Calculated properties

La2Pt7Al12 in P-6
functional: r2SCAN meta-GGA
La 5d orbital occupancy per atom: 2.2
barycentre of the filled part of the La 5d band referenced to the Fermi energy: -2.81 eV
La 4f orbital occupancy per atom: 0.2
barycentre of the filled part of the La 4f band referenced to the Fermi energy: -2.10 eV
Pt 5d orbital occupancy per atom: 9.0
barycentre of the filled part of the Pt 5d band referenced to the Fermi energy: -4.30 eV

Li5Pt2H9 in I4/mcm
functional: r2SCAN meta-GGA
Pt 5d orbital occupancy per atom: 9.0
occupied Pt 5d band centre relative to the VBM: -4.15 eV
H 1s orbital occupancy per atom: 1.3
occupied H 1s band centre relative to the VBM: -5.17 eV

(NH4)2Mn(H2P2O7)2·2H2O in P-1
functional: r²SCAN+U+rVV10
P 3p orbital occupancy per atom: 1.1
occupied P 3p band centre relative to the VBM: -6.88 eV
O 2p orbital occupancy per atom: 5.0
occupied O 2p band centre relative to the VBM: -4.65 eV

Sc3Ag2Sn4 in C2/m
functional: r2SCAN meta-GGA
Sn 5p orbital occupancy per atom: 3.1
barycentre of the filled part of the Sn 5p band referenced to the Fermi energy: -2.41 eV

SrZnAl in Cmce
functional: r2SCAN meta-GGA
Zn 3d orbital occupancy per atom: 10
barycentre of the filled part of the Zn 3d band referenced to the Fermi energy: -7.23 eV
Al 3p orbital occupancy per atom: 3.1
barycentre of the filled part of the Al 3p band referenced to the Fermi energy: -1.65 eV

PbNiPdO4 in Imma
functional: r²SCAN+U
Pd 4d orbital occupancy per atom: 8.0
occupied Pd 4d band centre relative to the VBM: -4.33 eV
O 2p orbital occupancy per atom: 4.9
occupied O 2p band centre relative to the VBM: -4.12 eV

La2YCuTe5 in Cmc2_1
functional: r²SCAN+rVV10
La 5d orbital occupancy per atom: 1.9
La 4f orbital occupancy per atom: 0.2
occupied La 4f band centre relative to the VBM: -1.90 eV
Y 4d orbital occupancy per atom: 2.0
Cu 3d orbital occupancy per atom: 9.8
occupied Cu 3d band centre relative to the VBM: -2.31 eV

Y3Ir2Ga in P4/mmm
functional: r2SCAN meta-GGA
Ga 4p orbital occupancy per atom: 2.2
barycentre of the filled part of the Ga 4p band referenced to the Fermi energy: -2.13 eV

Pt7ZnGe2 in I4/mmm
functional: r2SCAN meta-GGA
Ge 4p orbital occupancy per atom: 2.8
barycentre of the filled part of the Ge 4p band referenced to the Fermi energy: -5.16 eV

Y2Ni3ZnSn4 in P-4m2
functional: r2SCAN meta-GGA
Sn 5s orbital occupancy per atom: 1.4
barycentre of the filled part of the Sn 5s band referenced to the Fermi energy: -8.11 eV
Sn 5p orbital occupancy per atom: 3.1
barycentre of the filled part of the Sn 5p band referenced to the Fermi energy: -3.34 eV

Hf2IrPd in Cmcm
functional: r2SCAN meta-GGA
Hf 5d orbital occupancy per atom: 2.9
barycentre of the filled part of the Hf 5d band referenced to the Fermi energy: -3.14 eV
Ir 5d orbital occupancy per atom: 8.0
barycentre of the filled part of the Ir 5d band referenced to the Fermi energy: -3.50 eV
Pd 4d orbital occupancy per atom: 9.2
barycentre of the filled part of the Pd 4d band referenced to the Fermi energy: -4.11 eV

Ti2FeRh5 in Pbam
functional: r2SCAN meta-GGA
Ti 3d orbital occupancy per atom: 2.7
barycentre of the filled part of the Ti 3d band referenced to the Fermi energy: -2.65 eV
Fe 3d orbital occupancy per atom: 6.4
barycentre of the filled part of the Fe 3d band referenced to the Fermi energy: -3.77 eV
Rh 4d orbital occupancy per atom: 8.3
barycentre of the filled part of the Rh 4d band referenced to the Fermi energy: -2.94 eV